1. P21/c HfO2 co-doped with 3.12% Sc on the cation sublattice and 1.56% F on the anion sublattice, σ = 0, single SQS configuration, Hf31ScO63F: HSE06 on r2SCAN+rVV10 geometries (remark: not checked against measurements) energy relative to the polar Pca21 phase -68.6 meV per formula unit
2. hydroxylated monoclinic ZrO2(-111), with 4.5 bridging OH per nm², carrying the product of O-H* + RuCp2 → O-Ru(C5H5)* + CpH, reaction Ru(C5H5)* + H2 → RuH(C5H5)* + H* (with that H on an atom that held the fragment), 1.33 nm² cell, gas at 10 Pa: transition-state theory on r2SCAN+rVV10 (remark: not checked against measurements; a lower path may exist; the precursor's own reaction is doubtful) Arrhenius activation energy of the reaction from the adsorbed state (250 °C) 0.85 eV, log10 of the prefactor of the reaction from the adsorbed state in s⁻¹ (250 °C) 11.2, log10 of the rate constant of the reaction from the adsorbed state in s⁻¹ (250 °C) 3.0, log10 of the reverse rate constant in s⁻¹ (250 °C) 1.0, log10 of the forward rate per site in s⁻¹, ignoring the reverse reaction (250 °C) -5.5
3. gaseous PH2(NHMe), name: (methylamino)phosphine: ωB97X-D3(BJ) Hirshfeld charge on the P atom 0.09 e, least positive Hirshfeld charge on one lone H on the central P -0.03 e, most positive Hirshfeld charge on one lone H on the central P -0.01 e, Hirshfeld charge on the methylamido ligand -0.05 e
4. non-crystalline In–Ga–Zn oxide with [In]:[Ga]:[Zn] = 2:1:1, In atom (bonded to 7 O; 2.99 Å from the defect) at an O vacancy holding two H (charge +2; as one H on metal and a hydroxyl; the missing O was bonded to 3 In and 1 Zn; nearest metals Zn at 1.8 Å, In at 2.1 Å, In at 2.4 Å, In at 2.4 Å and Ga at 3.8 Å): r2SCAN (remark: such values missed their lab check, which had only other elements; a learned potential made the glass; the sign means little, as η is near 1) quadrupole coupling C_Q of ¹¹⁵In 156 MHz, field-gradient asymmetry η 0.98
5. electron-impact fragmentation of SiHI2 gas into the cation SiI2⁺ and the atomic anion H⁻: r2SCAN-D4//ωB97X-D3(BJ) (remark: not checked against measurements) thermochemical threshold energy at 0 K 10.06 eV
6. bare copper(111), reaction Ru(tmm)(CO)3 → Ru(CO)3* + tmm* (Ru(tmm)(CO)3 = tricarbonyl(trimethylenemethane)ruthenium) at a full inhibitor layer of 2,2,6,6-tetramethyl-3,5-heptanedione (enol) (bound by Hthd → C11H19O2* + ½ H2; 1.3 per nm²), 10 Pa gas pressure, 1.48 nm² cell: transition-state theory on r2SCAN+rVV10 (remark: not checked against measurements; from a constrained structure, not a true saddle; the inhibitors move aside, over an unknown barrier; the top may be a constrained point on the way into the layer; with estimated vibrations) Arrhenius activation energy of the reaction from the adsorbed state (250 °C) 0.95 eV, log10 of the prefactor of the reaction from the adsorbed state in s⁻¹ (250 °C) 13.1, log10 of the rate constant of the reaction from the adsorbed state in s⁻¹ (250 °C) 4.0, log10 of the reverse rate constant in s⁻¹ (250 °C) -2.7, log10 of the reaction probability per collision (250 °C) -6.9
7. C15 Cr2Ta, r2SCAN-optimized geometry: r2SCAN + Boltzmann transport with a constant mean free path (remark: this method missed its lab check) apparent carrier density from the size of the mean Hall coefficient at 295 K 6.97 ×10²² cm⁻³, Hall mobility at 295 K per nm of mean free path 0.870 cm²/(V s)
8. reaction Ru(acac)3* → Ru(CH3C(O)CC(CH3)O)(acac)2* + H* on Al-terminated RuAl(100) precovered with 1.2 acac per nm², 1.61 nm² cell, acac: acetylacetonate: rev-vdW-DF2 (remark: the barrier may be too high, as the path starts above the reactants' lowest state) C-H distance in the transition state (breaking bond) 1.45 Å, magnitude of the transition state's imaginary frequency (rigid slab) 1171 cm-1, net Bader charge on the adsorbate in the transition state -3.19 e, zero-point correction to the forward barrier -0.16 eV
9. carborundum (space group P6_3mc, no. 186), Al on Si's site at the C core of the basal 90° Shockley partial, 4H polytype, Burgers vector 1/3⟨1-100⟩, line along ⟨11-20⟩, glide plane (0001), core structure: glide set, with the double-period reconstruction, one defect per 12.3 Å of line: HSE06 on r2SCAN geometries (remark: not checked against measurements) most stable charge state (at the core, Fermi level at mid-gap) -1 e, most stable charge state (in the bulk, Fermi level at mid-gap) -1 e
10. non-crystalline In–Ga–Zn oxide with [In]:[Ga]:[Zn] = 1:3:6, Zn atom (bonded to 4 O and 1 H; to 5 O without the defect; 1.68 Å from the defect) at an O vacancy holding two H (charge 0; as two H on metals; the missing O was bonded to 1 Ga and 3 Zn; nearest metals Ga at 1.9 Å, Zn at 2.0 Å, Zn at 2.0 Å, Zn at 2.3 Å and Ga at 3.4 Å): r2SCAN (remark: such values missed their lab check; a learned potential made the glass) quadrupole coupling C_Q of ⁶⁷Zn 18.3 MHz, field-gradient asymmetry η 0.54
11. reaction Al(N(CH3)2)2(MeCp)* → Al(N(CH3)2)2* + (MeCp)* on Al/Sc-terminated Al3Sc(111): rev-vdW-DF2 (remark: this method puts whole depositions too far uphill) reaction energy (each species adsorbed separately) -0.81 eV
12. reaction Si3H8* + Cl* → SiH3SiH2SiH2* + HCl* on Ni/Si-terminated NiSi(010) (axes b < a < c): r2SCAN+rVV10//rev-vdW-DF2 (remark: not checked against measurements; an adsorbate has partly split) reaction energy (each species adsorbed separately) 1.08 eV
13. reaction Ti(CH3CH(CH3)O)* + H* → Ti* + CH3CH(CH3)OH* on N/Ti-terminated TiN(100): harmonic transition-state theory on rev-vdW-DF2 (remark: this method missed its lab check on barriers; the saddle is only one stage's, and another may be higher; DFT didn't follow the whole path) log10 of the forward rate constant in s⁻¹ (200 °C, per site at unit coverages) -3.7, log10 of the forward rate constant in s⁻¹ (300 °C, per site at unit coverages) -0.8, log10 of the forward rate constant in s⁻¹ (400 °C, per site at unit coverages) 1.2, log10 of the backward rate constant in s⁻¹ (300 °C, per site at unit coverages) 12.7
14. baddeleyite-type hafnium(IV) oxide, Mo_Hf defect: HSE06 distance from the Mo atom to its nearest neighbour, O (charge -1) 2.01 Å, displacement of the Mo atom from the lattice site (charge -1) 0.22 Å
15. CH2CH2I on CH2CHCH2-precovered Mo(110) (2.7 CH2CHCH2/nm²), 1.12 nm² of surface per periodic cell: optB88-vdW//rev-vdW-DF2 (remark: the same calculation in rev-vdW-DF2 missed its lab check on clean surfaces; an adsorbed state may be short-lived) change in adsorption energy from the clean surface (positive if weaker) -0.04 eV
16. tantalum trialuminide(211) surface (space group I4/mmm, no. 139), outer planes as cut: Al/Al/Ta/Al at depths of 0.0/0.4/0.8/1.3 Å, axes: 3.8 × 3.8 × 8.6 Å: optB88-vdW//rev-vdW-DF2 (remark: not checked against measurements) surface energy (at mid-range chemical potentials) 2.07 J/m²
17. aqueous cleavage of the Hf-O bond of Hf(OH)3-OZr(OH)3 (a cluster model of doped or mixed HfO2) by HCl, reactants plus 3 explicit H2O, preformed etchant complex conc. 1 M, incoming group attaches to the metal first: r2SCAN-D4/SMD//B3LYP-D4 (remark: this method missed its lab check; includes the metal's uptake of water; the metal may hold too few waters; forms with a further bridge, which can be much lower, were left out) Gibbs energy of the reactant complex relative to the separated reactants (25 °C) -98.2 kJ/mol, Gibbs energy of the first transition state relative to the separated reactants (Hf-Cl forms, 25 °C) -74.5 kJ/mol, Gibbs energy of the intermediate relative to the separated reactants (with the bond whole and a new group other than water on the metal, 25 °C) -118.3 kJ/mol, Gibbs energy of the second transition state relative to the separated reactants (Hf-O breaks, 25 °C) -48.1 kJ/mol, Gibbs energy of the product complex relative to the separated reactants (25 °C) -89.1 kJ/mol
18. bare tungsten(110), reaction Si2Cl6 → Si(SiCl3)Cl2* + Cl* at a full inhibitor layer of butanethiol (bound by BuSH → C4H9* + S* + ½ H2; 2.7 per nm²), 10 Pa gas pressure, 1.48 nm² cell: transition-state theory on r2SCAN+rVV10 (remark: not checked against measurements; from a constrained structure, not a true saddle; the true top may be higher; with estimated vibrations) log10 of the prefactor of the reaction from the adsorbed state in s⁻¹ (400 °C) 12.4, log10 of the rate constant of the reaction from the adsorbed state in s⁻¹ (400 °C) 7.4
19. orthorhombic Pca2₁ Hf0.25Zr0.75O2, σ = 0, single SQS configuration, Zr24Hf8O64: PBEsol lattice constant a 5.250 Å, lattice constant b 5.042 Å, lattice constant c 5.063 Å
20. H2 on the bare (111) surface of bixbyite In2O3, molecular adsorption, coverage 0.56 nm⁻²: ωB97M-V//r2SCAN+rVV10 adsorption energy (negative if bound) -0.15 eV
21. interstitial hydrogen near the interface between amorphous Al2O3 and the underlying amorphous InGaZnO4, 0.8 Å from interface 1 in a-InGaZnO4, bonded to 1 O for q = +1 and to 1 Ga + 1 Zn for q = -1, E_F at the VBM of a-InGaZnO4, relative to H2 molecules: r2SCAN (remark: one site in one model; not checked against measurements) formation energy (charge +1) -2.79 eV, formation energy (charge -1) 3.44 eV
22. B-ditantalum pentoxide, Na_Ta defect: DD-RSH-CAM (remark: this charge state isn't settled) distance from the Na atom to its nearest neighbour, O (charge -1) 2.14 Å, displacement of the Na atom from the lattice site (charge -1) 0.28 Å, distance from the Na atom to its nearest neighbour, O (charge -3) 2.14 Å, displacement of the Na atom from the lattice site (charge -3) 0.14 Å, distance from the Na atom to its nearest neighbour, O (charge -4) 2.11 Å, displacement of the Na atom from the lattice site (charge -4) 0.10 Å
23. clean α-Al2O3(0001) surface, etch step *OH + *OH → *O + H2O(g) (H2O forming from OH and a neighbouring OH; once the site has reacted with 2 HBr), computational cell spanning 1.37 nm² in the surface plane: rev-vdW-DF2//r2SCAN+rVV10 (remark: not checked against measurements; may include halogens' moves to other cations; other bonds change too; the initial surface may have a lower form) reaction energy (to the separated products, at the best site found) 2.49 eV
24. zinc-blende gallium monophosphide, Ru_Ga defect, spin-polarized, total moment 0 μB at charge state +1 and 1 μB at charge state 0: DD-r2SCAN mass-weighted displacement ΔQ between the charge states (+1/0) 2.00 amu^½ Å, largest displacement of an atom between the charge states (+1/0) 0.14 Å